## AgIn5O8 (space group F-43m)
DFT (r2SCAN) results
ε″ (interband, 0.5 eV): 5.4
ε″ (interband, 0.75 eV): 1.7
ε″ (interband, 1 eV): 0.95
ε″ (interband, 1.25 eV): 0.65
ε″ (interband, 1.5 eV): 0.50
ε″ (interband, 2 eV): 0.32

## orthorhombic barium tungsten oxide (space group Cmcm)
hybrid DFT (HSE06) results
calculated energy gap: 3.48 eV

## monoclinic Tl3InV2F9 (space group C2/m)
r2SCAN+U results
total magnetic moment per atom: 0.00 μ_B/atom

## CsCl-type silver monofluoride
DFT (r2SCAN) results
Ag-4d N(EF) per eV per Ag atom: 0.022
F-2p N(EF) per eV per F atom: 0.014

## orthorhombic Y4CS3 (space group Cmmm)
DFT (r2SCAN) results
electronic DOS at the Fermi energy: 0.26 per eV per atom

## hexagonal LaCuAgZn3 (space group P-6m2)
DFT (r2SCAN) results
plasma frequency ωp: 5.12 eV
root mean square (RMS) electron velocity on the Fermi surface: 6.27 ×10⁵ m/s
ρ0λ product: 12.5 ×10⁻¹⁶ Ω m²
minimum plasma frequency: 4.96 eV
ħω_p (max): 5.42 eV
product of resistivity and electron mean free path along the most favourable axis: 11.9 ×10⁻¹⁶ Ω m²

## SrPd3AuIn (space group P-6m2)
DFT (r2SCAN) results
average Bader volume of Sr: 19.3 Å³
average Bader volume of Pd: 21.0 Å³
average Bader volume of Au: 21.9 Å³
average Bader volume of In: 18.3 Å³

## tetragonal LaPtSi3 (space group I4mm)
DFT (r2SCAN) results
enthalpy of formation: -0.88 eV per atom